DFT results

PBEsol ΔSCF on r2SCAN+rVV10 geometries predicts that a surface Mo atom (bonded to 2 O and 10 Mo, and to O of the adsorbate; 1.1 Å below the adsorbate-free surface's top heavy atom; one of 2 alike) beside reacted H2O2 (split into 2 × OH (on Mo)) on Mo(110)-(2×1)-O (θ = 1/2, 3-fold hollow sites) (adsorbed at an areal density of 0.89/nm²) (remark: other products may be lower) has a BE(Mo 3d5/2) relative to the Fermi edge with single-line experimental calibration of 228.36 eV and a ΔBE(Mo 3d5/2) vs. the substrate peak of 0.46 eV.